Calculated properties

crystal; system; method; remark; result
gaseous SePh2; name: diphenylselenium; binary-encounter-Bethe (BEB) theory on G0W0 levels//ωB97X-D3(BJ); this method missed its lab check; peak electron-impact TICS 32.7 Å²
B- and P-doped silica glass with B:P:Si = 3:2:14 (simulated as Si₂₈B₆P₄O₇₅); reaction Si-O + CH3OH → Si-OCH3 + H-O of one molecule with one Si-O bond, at one 1.66 Å bond picked for a low transition state, with the attacked Si bonded to 4 O, and the leaving O to 1 P and 1 Si at an angle of 123° to the bond; transition-state theory on r2SCAN+rVV10; "not checked against measurements; the glass is a bond-switching model; other bonds change too; rough, as the saddle's unstable mode wasn't resolved; a higher saddle may lie on the way; no tunnelling or back reaction"; "pre-exponential factor including the ZPE term at 25 °C (log10 of the value in s⁻¹) 12.3; lg k at 400 °C (rate constant k in s⁻¹, reactant molecule already beside the bond) 7.3; pre-exponential factor including the ZPE term at 400 °C (log10 of the value in s⁻¹) 12.1; lg k at 900 °C (rate constant k in s⁻¹, reactant molecule already beside the bond) 9.3; pre-exponential factor including the ZPE term at 900 °C (log10 of the value in s⁻¹) 12.1"
GaAs (gallium arsenide); Fe_Ga–Va_Ga, in the lowest form on its migration path; DFT (PBEsol); the same calculation in r2SCAN missed its lab check; "P_min (q = -3, E_F at VBM), lowest principal value of the elastic dipole tensor P_ij (P > 0 for expansion) -10.0 eV; second-largest principal value of the elastic dipole tensor P_ij at q = -3 with the Fermi level at the valence band edge (positive sign for expansion) -9.1 eV; largest principal value of the elastic dipole tensor in charge state -3 with the Fermi level at the VBM (positive for lattice expansion) -8.4 eV"
amorphous GaZnO_x (Ga/Zn = 2/1); "O atom (bonded to 1 Ga and 2 Zn; 2.92 Å from the defect) at an O vacancy holding one H (charge -1; as H on metal; the missing O was bonded to 3 Ga; nearest metals Ga at 1.2 Å, Ga at 1.8 Å, Ga at 2.8 Å, Ga at 2.9 Å and Zn at 3.5 Å)"; r2SCAN meta-GGA; "such values missed their lab check; a learned potential made the glass; metals trap two of the electrons"; "¹⁷O quadrupole coupling constant (C_Q) 4.38 MHz; electric-field-gradient (EFG) asymmetry η 0.74"